Computed values

WP, (11-20) film, about 10 Å thick, with C for the outermost P | PBEsol | calculated band-gap energy 0.00 eV
Na₃LiH₈N₄ (space group C2, monoclinic) | HSE06@PBE | calculated band-gap energy 3.49 eV